r²SCAN+rVV10 gives a (100)-oriented surface of Ag3BiTe4 in C2/m (top layer half a layer of Ag, then Te) a direction-averaged surface stress (tensile positive) of 1.0 N/m.